Relaxed structures from a DFT study of these cases:
- N on O's site with added H near the interface of amorphous Al2O3 on ZnO(11-20)
- N on O's site near the interface of amorphous Al2O3 on ZnO(11-20)

They can include metastable forms and reference structures, such as a clean host or a free molecule. Learned potentials proposed many of the starting structures, and made any amorphous part.

A periodic cell (Al50NO138Zn64, charge +3), relaxed in r2SCAN:
253
Lattice="11.2082 0 0 0 10.4233 0 0 0 24.4161" pbc="T T T"
Zn 7.522 2.648 0.293
O 3.927 7.172 0.526
O 9.644 1.764 0.591
Zn 3.82 5.17 0.607
O 7.551 10.057 0.621
Zn 9.54 10.219 0.587
Zn 1.972 7.902 0.748
Zn 1.864 2.631 0.804
O 7.579 4.537 0.821
O 1.864 4.624 0.761
O 9.458 7.274 0.848
Zn 7.628 7.935 0.814
Zn 3.745 0.088 0.925
O 3.778 2.09 0.86
Zn 9.32 5.248 0.927
O 2.008 9.79 0.891
O 6.704 2.075 2.237
Zn 4.808 7.816 2.244
Zn 6.713 0.122 2.326
Zn 10.328 2.537 2.263
O 4.723 4.663 2.293
Zn 6.618 5.224 2.295
O 1.019 1.973 2.397
Zn 4.866 2.694 2.405
O 10.401 4.532 2.386
O 1.11 7.198 2.435
O 6.67 7.21 2.367
Zn 10.463 7.827 2.426
O 4.858 9.806 2.354
O 10.361 9.789 2.36
Zn 1.009 10.413 2.385
Zn 1.03 5.243 2.456
O 9.46 1.979 3.943
Zn 7.6 2.634 3.879
O 7.575 4.613 3.94
O 3.896 7.223 3.908
Zn 3.889 0 3.96
Zn 9.459 0.004 3.974
O 3.885 1.983 3.96
Zn 2.007 2.589 3.986
O 2.009 4.57 4.006
Zn 3.855 5.245 3.952
Zn 9.456 5.184 3.999
O 9.473 7.168 4.002
Zn 7.611 7.821 3.974
Zn 2.032 7.85 4.022
O 2.01 9.822 4.011
O 7.592 9.806 3.951
O 6.697 1.971 5.532
Zn 4.821 7.811 5.545
O 1.076 1.966 5.608
Zn 4.83 2.606 5.567
Zn 10.414 2.582 5.558
O 4.81 4.588 5.551
O 10.419 4.562 5.594
Zn 1.075 5.194 5.622
Zn 6.676 5.215 5.565
O 1.087 7.176 5.619
O 6.688 7.195 5.606
Zn 10.422 7.793 5.603
O 4.825 9.788 5.566
O 10.397 9.778 5.601
Zn 1.056 10.415 5.614
Zn 6.69 10.417 5.59
O 7.637 4.547 7.14
O 9.513 1.927 7.193
O 3.896 1.952 7.168
Zn 2.027 2.577 7.222
Zn 7.65 2.566 7.151
O 2.026 4.554 7.217
Zn 3.886 5.188 7.185
Zn 9.507 5.165 7.234
O 9.495 7.15 7.214
O 3.897 7.167 7.167
Zn 2.027 7.782 7.242
Zn 7.629 7.775 7.23
O 2.002 9.764 7.213
O 7.613 9.766 7.23
Zn 3.869 10.4 7.165
Zn 9.494 10.374 7.248
O 4.844 9.747 8.731
O 6.73 1.911 8.764
Zn 10.466 2.52 8.814
Zn 4.876 2.564 8.764
O 4.844 4.539 8.777
O 10.452 4.498 8.82
Zn 6.716 5.143 8.769
Zn 10.45 7.736 8.83
Zn 4.857 7.769 8.78
Zn 1.067 10.376 8.844
O 1.138 1.926 8.858
Zn 1.105 5.134 8.865
O 1.109 7.121 8.859
O 6.721 7.117 8.857
O 10.409 9.721 8.878
Zn 6.715 10.355 8.893
O 7.674 4.44 10.301
Zn 3.872 10.374 10.32
O 9.602 1.819 10.437
O 3.987 1.925 10.378
Zn 7.727 2.459 10.372
Zn 3.916 5.118 10.414
O 9.535 7.034 10.407
O 3.945 7.099 10.384
O 2.037 9.699 10.386
N 7.647 9.669 10.447
Zn 2.115 2.537 10.48
O 2.047 4.522 10.462
Zn 9.543 5.042 10.499
Zn 2.08 7.731 10.458
Zn 7.675 7.719 10.497
Zn 9.514 10.247 10.591
O 4.898 9.689 11.844
O 6.809 1.771 12.034
Zn 10.663 2.349 12.01
Zn 4.913 2.477 12.044
O 4.926 4.492 12.04
Zn 6.826 5.049 11.988
Zn 4.875 7.685 12.018
O 1.335 1.768 12.132
O 10.553 4.323 12.056
Zn 10.472 7.585 12.061
Zn 1.209 10.224 12.149
Zn 1.175 5.079 12.213
O 6.73 7.026 12.233
O 1.23 7.138 12.214
O 10.55 9.572 12.191
Zn 6.753 10.148 12.233
O 8.047 4.094 13.087
O 9.238 6.472 13.172
O 8.13 9.204 13.152
O 2.696 9.381 13.185
O 2.503 4.155 13.34
O 9.34 1.499 13.4
O 3.763 1.589 13.358
Al 7.795 2.419 13.407
O 3.772 6.759 13.376
Al 4.164 10.311 13.46
Al 9.693 4.797 13.633
Al 4.037 5.003 13.553
Al 7.871 7.502 13.576
Al 2.304 7.727 13.568
Al 2.212 2.4 13.739
Al 9.641 9.921 13.897
O 5.724 10.024 14.204
O 0.591 2.867 14.342
O 0.223 5.528 14.334
O 11.151 0.245 14.599
Al 10.42 1.927 14.841
O 6.822 2.008 14.804
O 4.934 4.215 14.83
O 9.937 8.311 14.818
O 9.533 3.685 15.066
Al 11.157 7.053 15.148
O 1.377 8.102 15.072
Al 1.282 4.338 15.304
O 7.511 7.315 15.316
Al 6.845 0.284 15.354
O 8.591 10.383 15.485
O 2.505 0.312 15.71
O 2.533 2.956 15.736
O 2.73 5.532 15.697
Al 1.029 9.836 15.717
Al 6.175 3.228 15.925
Al 3.791 4.149 16.234
O 6.885 4.857 16.24
O 4.963 7.733 16.295
Al 8.967 7.774 16.274
Al 6.286 6.522 16.418
O 10.152 1.807 16.602
O 10.305 6.638 16.632
Al 9.974 3.564 16.783
Al 3.187 1.494 16.855
O 4.664 2.676 16.896
O 0.368 4.355 16.876
O 6.316 0.061 17.002
Al 3.434 6.745 16.964
Al 9.468 0.172 17.084
O 11.117 9.729 17.203
O 7.261 2.737 17.349
O 4.565 5.381 17.436
Al 5.026 9.117 17.626
O 1.736 6.832 17.724
O 8.713 8.804 17.661
O 3.957 0.074 17.873
Al 7.429 4.588 17.908
Al 0.194 5.916 17.982
O 7.207 6.599 17.983
O 9.191 4.421 18.145
Al 7.001 1.237 18.208
O 2.151 1.611 18.41
O 3.898 7.879 18.409
O 8.665 0.741 18.607
O 2.782 4.171 18.852
Al 7.597 8.099 18.868
Al 11.126 9.047 18.866
Al 4.504 4.523 19.025
Al 1.325 3.057 19.091
O 10.696 7.324 19.117
O 6.16 9.133 19.127
Al 2.835 0.165 19.203
O 6.261 4.188 19.218
Al 2.375 7.666 19.15
O 1.649 9.261 19.315
O 10.863 2.392 19.365
O 0.393 4.761 19.406
Al 9.972 3.955 19.74
O 6.279 1.48 19.902
Al 9.677 1.267 20.079
O 10.39 9.96 20.2
O 8.642 2.786 20.33
Al 5.723 10.266 20.445
Al 6.957 3.135 20.494
O 2.177 6.657 20.493
O 8.155 7.734 20.5
Al 9.808 6.97 20.622
Al 2.317 4.818 20.659
O 3.917 10.317 20.667
O 4.185 4.747 20.775
O 1.774 3.045 20.865
O 9.474 5.243 20.897
O 6.867 4.386 21.792
O 11.018 7.622 21.784
O 6.631 9.656 21.843
O 10.121 1.19 21.987
Al 10.869 9.948 21.969
O 1.371 0.183 22.059
Al 5.272 5.091 22.097
Al 1.594 7.09 22.147
Al 7.094 7.79 22.11
Al 1.647 1.991 22.21
O 5.446 6.853 22.152
Al 3.131 10.123 22.335
O 1.828 5.271 22.365
Al 8.617 4.953 22.46
O 2.909 8.282 22.561
O 3.294 1.59 22.742
O 8.447 6.778 22.81
O 8.746 3.322 23.128
Al 10.106 2.29 23.369
Al 4.564 7.927 23.408
O 0.662 2.812 23.503
O 4.637 4.182 23.513
Al 10.213 7.359 23.549
O 10.164 9.225 23.458
O 10.287 5.297 23.604
O 4.503 9.818 23.587
Al 6.352 10.161 23.612
O 6.125 1.573 23.666
Al 4.555 2.406 23.679
Al 0.835 5.032 23.759
O 6.38 8.256 23.821
O 0.854 6.963 23.93

A periodic cell (Al50NO138Zn64, charge +3, net moment 2 μB), relaxed in r2SCAN:
253
Lattice="11.2082 0 0 0 10.4233 0 0 0 24.4161" pbc="T T T"
Zn 7.537 2.7 0.236
O 3.937 7.161 0.512
O 9.654 1.743 0.589
Zn 3.818 5.162 0.62
O 7.565 10.052 0.611
Zn 9.55 10.21 0.594
O 7.558 4.594 0.715
Zn 1.853 2.618 0.788
O 1.861 4.622 0.765
Zn 1.993 7.916 0.771
Zn 7.631 7.934 0.83
O 1.998 9.815 0.802
Zn 3.742 0.08 0.922
O 3.772 2.084 0.855
Zn 9.307 5.251 0.944
O 9.463 7.281 0.853
O 6.698 2.078 2.216
Zn 10.323 2.525 2.249
Zn 6.623 5.196 2.242
Zn 4.813 7.799 2.236
Zn 6.713 0.13 2.294
O 4.717 4.649 2.297
O 4.868 9.787 2.332
Zn 1.018 10.406 2.324
O 1.015 1.966 2.388
Zn 4.864 2.685 2.396
O 10.399 4.517 2.388
O 1.111 7.176 2.429
O 6.664 7.191 2.358
Zn 10.472 7.816 2.43
O 10.375 9.771 2.355
Zn 1.025 5.226 2.464
Zn 7.591 2.626 3.848
O 9.446 1.961 3.938
O 7.567 4.592 3.933
Zn 3.853 5.228 3.942
O 3.888 7.202 3.899
Zn 7.605 7.793 3.947
O 7.599 9.777 3.901
Zn 3.876 10.406 3.905
Zn 9.456 10.412 3.939
O 3.879 1.964 3.96
Zn 2.003 2.572 3.958
O 2.009 4.548 4.015
Zn 9.439 5.166 3.982
O 9.466 7.145 4.002
Zn 2.028 7.837 4.003
O 2.006 9.805 3.98
O 6.683 1.951 5.54
Zn 4.819 2.595 5.546
Zn 10.399 2.574 5.521
Zn 6.661 5.198 5.527
Zn 4.814 7.793 5.511
O 4.82 9.77 5.532
Zn 1.018 10.404 5.535
Zn 6.68 10.403 5.482
O 1.056 1.95 5.594
O 10.405 4.545 5.604
O 4.797 4.568 5.571
Zn 1.056 5.181 5.594
O 1.068 7.157 5.612
O 6.674 7.173 5.599
Zn 10.41 7.782 5.575
O 10.373 9.761 5.598
Zn 3.784 10.409 7.022
Zn 7.641 2.583 7.107
O 9.49 1.932 7.198
O 3.877 1.953 7.197
Zn 2.002 2.586 7.164
O 7.618 4.545 7.154
O 2.003 4.552 7.23
Zn 3.861 5.18 7.162
Zn 9.489 5.16 7.207
O 9.485 7.141 7.224
O 3.877 7.155 7.161
Zn 2.011 7.774 7.192
Zn 7.628 7.756 7.178
O 7.605 9.742 7.168
O 1.952 9.752 7.176
Zn 9.467 10.389 7.199
Zn 6.512 0.031 8.538
Zn 6.686 5.127 8.74
Zn 4.828 7.756 8.732
O 4.714 9.746 8.661
O 1.102 1.93 8.838
O 6.705 1.927 8.8
Zn 4.842 2.611 8.753
Zn 10.437 2.559 8.769
O 4.808 4.565 8.823
Zn 1.083 5.167 8.832
Zn 10.446 7.743 8.785
Zn 1.042 10.381 8.755
O 10.427 4.523 8.854
O 1.105 7.15 8.868
O 6.698 7.121 8.854
O 10.37 9.731 8.882
Zn 3.738 0.087 10.118
O 7.652 4.494 10.339
O 9.529 1.82 10.435
O 3.985 1.964 10.449
Zn 7.669 2.503 10.393
Zn 2.09 2.621 10.365
O 3.965 7.146 10.42
O 9.546 7.117 10.438
Zn 2.092 7.756 10.415
N 6.777 9.474 10.444
O 2.013 9.731 10.378
O 2.025 4.584 10.473
Zn 3.903 5.128 10.453
Zn 9.539 5.08 10.505
Zn 7.668 7.483 10.47
Zn 9.911 10.362 10.619
O 5.746 9.544 11.196
O 1.255 1.811 12.007
Zn 10.58 2.43 11.979
Zn 6.804 5.02 12.044
Zn 4.927 7.448 12.038
O 6.799 1.874 12.143
Zn 4.875 2.535 12.146
O 10.563 4.38 12.078
O 4.898 4.562 12.142
Zn 10.519 7.621 12.078
Zn 1.17 5.181 12.211
O 1.285 7.229 12.228
O 10.615 9.609 12.241
Zn 1.311 10.252 12.16
O 6.788 7.038 12.264
Zn 6.648 0.019 12.765
O 8.086 4.177 13.14
O 8.133 9.282 13.118
O 2.909 9.439 13.13
O 9.296 6.533 13.186
O 2.497 4.219 13.3
O 9.37 1.54 13.424
O 3.646 1.674 13.427
Al 2.097 2.513 13.455
Al 7.855 2.517 13.505
O 3.812 6.802 13.46
Al 7.938 7.573 13.582
Al 2.376 7.813 13.554
Al 9.74 4.858 13.677
Al 3.995 5.042 13.723
Al 9.651 9.965 13.934
Al 3.781 0.116 14.227
O 0.655 2.887 14.361
O 0.268 5.555 14.359
O 5.525 10.176 14.361
O 0 0.289 14.612
O 9.986 8.362 14.826
O 6.854 2.035 14.855
Al 10.467 1.972 14.862
O 4.933 4.16 14.899
O 1.433 8.178 15.046
O 9.565 3.685 15.072
Al 0.005 7.094 15.161
O 7.551 7.375 15.312
Al 1.313 4.321 15.391
Al 6.831 0.342 15.473
O 8.58 10.403 15.501
O 2.659 0.278 15.641
O 2.816 5.526 15.644
Al 1.047 9.863 15.744
O 2.482 3.001 16.023
Al 6.204 3.258 15.992
Al 3.809 4.123 16.348
O 6.905 4.9 16.262
O 4.996 7.754 16.32
Al 9.011 7.809 16.286
Al 6.345 6.574 16.428
O 10.177 1.814 16.607
O 10.345 6.687 16.629
Al 9.955 3.568 16.825
O 4.729 2.639 16.947
O 0.331 4.394 16.884
Al 3.214 1.557 16.976
Al 3.481 6.739 16.987
O 6.328 0.113 17.098
Al 9.482 0.191 17.12
O 11.171 9.756 17.207
O 7.342 2.785 17.362
O 4.579 5.374 17.483
O 1.765 6.808 17.701
O 8.761 8.843 17.667
Al 5.039 9.114 17.708
O 3.921 0.045 17.874
Al 7.457 4.636 17.948
Al 0.192 5.917 18.008
O 7.253 6.652 17.981
O 9.22 4.485 18.168
Al 7.048 1.315 18.273
O 3.918 7.857 18.433
O 2.146 1.573 18.469
O 8.69 0.758 18.628
O 2.826 4.135 18.872
Al 7.641 8.143 18.89
Al 11.144 9.036 18.881
Al 1.344 3.057 19.133
Al 4.533 4.536 19.093
O 10.708 7.314 19.123
O 6.292 4.21 19.247
Al 2.385 7.632 19.158
O 6.179 9.136 19.163
Al 2.844 0.133 19.261
O 1.668 9.225 19.309
O 10.877 2.404 19.353
O 0.427 4.757 19.416
Al 9.995 3.969 19.769
O 6.299 1.511 19.938
Al 9.708 1.279 20.109
O 10.41 9.964 20.181
O 8.661 2.8 20.305
O 2.19 6.633 20.498
O 8.187 7.757 20.501
Al 5.759 10.287 20.487
Al 6.996 3.169 20.554
Al 2.339 4.806 20.712
Al 9.822 6.979 20.665
O 3.953 10.307 20.677
O 4.203 4.746 20.821
O 1.786 3.043 20.891
O 9.506 5.25 20.921
O 6.896 4.414 21.826
O 11.059 7.682 21.766
O 6.68 9.667 21.855
O 1.401 0.16 22.011
O 10.154 1.17 21.969
Al 10.896 9.911 21.962
Al 5.302 5.099 22.142
O 5.473 6.859 22.141
Al 7.12 7.797 22.13
Al 1.657 1.964 22.223
Al 1.616 7.105 22.159
O 1.836 5.281 22.389
Al 3.152 10.114 22.36
Al 8.674 4.954 22.523
O 2.945 8.277 22.54
O 3.311 1.575 22.736
O 8.505 6.809 22.783
O 8.793 3.298 23.094
Al 10.121 2.261 23.373
Al 4.589 7.924 23.411
O 0.677 2.752 23.511
O 4.638 4.175 23.524
O 10.174 9.232 23.458
O 6.134 1.576 23.645
O 10.301 5.322 23.61
Al 10.226 7.378 23.572
O 4.531 9.81 23.582
Al 6.374 10.166 23.623
Al 4.562 2.399 23.686
Al 0.842 5.095 23.79
O 6.399 8.248 23.818
O 0.869 6.996 23.922

A periodic cell (Al50NO138Zn64, charge +3, net moment 2 μB), relaxed in r2SCAN:
253
Lattice="11.2082 0 0 0 10.4233 0 0 0 24.4161" pbc="T T T"
Zn 7.531 2.705 0.223
O 3.942 7.157 0.512
O 9.676 1.738 0.592
Zn 3.818 5.16 0.618
O 7.583 10.052 0.582
Zn 9.569 10.207 0.586
O 7.56 4.602 0.696
Zn 1.863 2.615 0.791
O 1.866 4.615 0.767
O 9.473 7.276 0.849
Zn 1.997 7.909 0.763
Zn 7.644 7.928 0.81
O 2.013 9.809 0.808
Zn 3.755 0.076 0.913
O 3.782 2.079 0.861
Zn 9.313 5.247 0.944
O 6.71 2.084 2.2
Zn 10.345 2.524 2.245
Zn 6.631 5.199 2.227
Zn 4.829 7.795 2.224
Zn 6.736 0.137 2.256
O 4.724 4.65 2.295
O 6.677 7.19 2.342
O 4.892 9.787 2.323
O 10.402 9.766 2.342
Zn 1.041 10.404 2.331
O 1.037 1.962 2.397
Zn 4.875 2.689 2.396
O 10.411 4.513 2.382
O 1.129 7.176 2.432
Zn 10.489 7.81 2.42
Zn 1.035 5.226 2.464
Zn 7.616 2.631 3.825
O 7.624 9.775 3.85
O 9.465 1.96 3.933
O 7.576 4.593 3.916
Zn 3.861 5.243 3.934
O 3.91 7.218 3.9
Zn 7.628 7.79 3.924
Zn 3.911 10.408 3.879
Zn 9.479 10.412 3.918
O 3.908 1.961 3.978
Zn 2.028 2.576 3.963
O 2.025 4.549 4.015
Zn 9.452 5.162 3.979
O 9.483 7.139 3.991
Zn 2.046 7.84 4.002
O 2.047 9.812 3.996
Zn 6.722 10.41 5.415
O 6.703 1.954 5.531
Zn 4.856 2.632 5.545
Zn 10.427 2.57 5.516
Zn 6.675 5.22 5.504
Zn 4.834 7.793 5.514
Zn 1.023 10.4 5.533
O 1.09 1.944 5.602
O 10.423 4.539 5.595
O 4.805 4.593 5.572
Zn 1.068 5.19 5.59
O 1.095 7.165 5.612
O 6.688 7.189 5.575
Zn 10.43 7.772 5.565
O 4.856 9.781 5.57
O 10.402 9.753 5.565
Zn 3.661 0.112 6.81
Zn 7.694 2.651 7.054
O 7.64 4.585 7.126
O 7.666 9.7 7.08
O 9.502 1.923 7.185
O 3.896 1.967 7.211
Zn 1.986 2.615 7.19
O 2.003 4.571 7.239
Zn 3.857 5.182 7.161
Zn 9.527 5.169 7.208
O 9.517 7.142 7.211
O 3.89 7.191 7.172
Zn 7.652 7.713 7.172
Zn 1.999 7.763 7.218
O 1.989 9.752 7.209
Zn 9.537 10.378 7.184
Zn 6.707 0.253 8.3
Zn 6.716 5.068 8.748
O 1.1 1.934 8.84
O 6.697 2.042 8.785
Zn 10.422 2.55 8.784
Zn 4.803 2.639 8.807
O 4.795 4.602 8.841
O 6.744 7.072 8.835
Zn 4.849 7.47 8.779
Zn 10.43 7.741 8.806
Zn 1.066 10.388 8.799
O 10.417 4.517 8.865
Zn 1.071 5.165 8.854
O 1.097 7.147 8.877
O 10.396 9.729 8.871
O 5.285 9.604 9.293
O 9.507 1.803 10.431
Zn 7.662 2.507 10.435
Zn 2.056 2.629 10.381
O 7.635 4.49 10.374
O 9.493 7.128 10.441
Zn 2.073 7.727 10.441
N 6.078 9.357 10.374
O 2.003 9.709 10.415
Zn 3.689 0.109 10.547
O 3.971 1.991 10.489
O 1.998 4.583 10.501
Zn 3.884 5.095 10.515
Zn 9.521 5.086 10.514
O 3.943 7.103 10.458
Zn 7.598 7.468 10.504
Zn 9.857 10.33 10.606
O 5.283 9.536 11.475
O 1.231 1.794 12.015
Zn 10.55 2.413 11.977
O 6.769 1.833 12.148
O 10.531 4.361 12.091
Zn 6.775 5.026 12.074
Zn 4.875 7.522 12.108
Zn 10.477 7.604 12.078
Zn 4.873 2.555 12.208
O 4.871 4.561 12.193
Zn 1.133 5.174 12.239
O 1.245 7.222 12.246
O 10.559 9.591 12.249
Zn 1.223 10.232 12.204
O 6.747 7.037 12.282
Zn 6.576 10.382 12.742
O 8.086 9.268 13.105
O 8.049 4.146 13.156
O 9.258 6.508 13.195
O 2.845 9.444 13.161
O 2.466 4.209 13.33
O 9.343 1.522 13.433
O 3.617 1.654 13.434
Al 2.071 2.499 13.46
Al 7.82 2.482 13.507
O 3.766 6.807 13.492
Al 7.909 7.56 13.594
Al 2.326 7.81 13.575
Al 9.701 4.833 13.685
Al 3.953 5.05 13.77
Al 9.606 9.954 13.934
Al 3.746 0.105 14.256
O 0.636 2.862 14.378
O 0.242 5.539 14.367
O 5.482 10.164 14.397
O 11.175 0.268 14.614
O 9.934 8.344 14.826
O 6.82 2.022 14.864
Al 10.44 1.956 14.868
O 4.907 4.148 14.922
O 9.547 3.67 15.085
O 1.387 8.165 15.067
Al 11.168 7.08 15.16
O 7.514 7.361 15.32
Al 1.295 4.304 15.393
Al 6.797 0.329 15.479
O 8.548 10.391 15.503
O 2.624 0.27 15.665
O 2.803 5.513 15.653
Al 1.015 9.853 15.756
O 2.463 2.99 16.043
Al 6.184 3.248 16.002
O 6.89 4.888 16.27
O 4.972 7.745 16.329
Al 8.973 7.789 16.296
Al 3.787 4.111 16.374
Al 6.313 6.556 16.44
O 10.155 1.795 16.613
O 10.314 6.674 16.636
Al 9.941 3.55 16.833
O 0.315 4.381 16.892
Al 3.193 1.548 16.991
O 4.712 2.633 16.975
Al 3.463 6.734 16.994
O 6.312 0.103 17.112
Al 9.454 0.175 17.123
O 11.143 9.745 17.216
O 7.33 2.775 17.369
O 4.571 5.375 17.491
O 1.746 6.797 17.706
O 8.736 8.833 17.671
Al 5.021 9.107 17.713
O 3.905 0.038 17.884
Al 7.447 4.625 17.952
Al 0.173 5.907 18.009
O 7.239 6.641 17.985
O 9.209 4.474 18.175
Al 7.033 1.307 18.279
O 3.897 7.853 18.44
O 2.13 1.563 18.484
O 8.674 0.746 18.637
O 2.817 4.129 18.869
Al 7.622 8.131 18.896
Al 11.125 9.027 18.887
Al 1.331 3.052 19.133
Al 4.526 4.525 19.095
O 10.692 7.305 19.126
Al 2.364 7.624 19.162
O 6.16 9.121 19.171
Al 2.828 0.122 19.27
O 6.285 4.203 19.253
O 1.648 9.217 19.317
O 10.864 2.398 19.354
O 0.415 4.751 19.421
Al 9.983 3.96 19.774
O 6.285 1.504 19.944
Al 9.696 1.272 20.11
O 10.396 9.956 20.19
O 8.65 2.788 20.312
O 2.184 6.624 20.503
O 8.176 7.744 20.504
Al 5.747 10.278 20.487
Al 6.985 3.159 20.559
Al 2.332 4.799 20.712
Al 9.812 6.965 20.669
O 3.941 10.3 20.684
O 4.195 4.735 20.822
O 1.778 3.038 20.891
O 9.492 5.238 20.926
O 6.888 4.404 21.833
O 11.054 7.655 21.77
O 6.678 9.66 21.849
O 1.397 0.159 22.013
O 10.158 1.172 21.973
Al 10.893 9.915 21.963
Al 5.295 5.093 22.141
O 5.467 6.853 22.14
Al 7.116 7.789 22.127
Al 1.653 1.963 22.224
Al 1.612 7.092 22.164
O 1.84 5.27 22.393
Al 3.145 10.108 22.363
Al 8.664 4.946 22.53
O 2.937 8.271 22.546
O 3.304 1.571 22.744
O 8.5 6.803 22.788
O 8.787 3.287 23.097
Al 10.125 2.263 23.376
Al 4.587 7.919 23.408
O 0.679 2.764 23.512
O 4.636 4.17 23.526
O 10.183 9.222 23.453
O 6.131 1.572 23.638
O 10.3 5.31 23.607
Al 10.232 7.366 23.567
O 4.532 9.806 23.577
Al 6.377 10.162 23.61
Al 4.56 2.395 23.685
Al 0.841 5.071 23.788
O 6.396 8.245 23.815
O 0.87 6.981 23.927
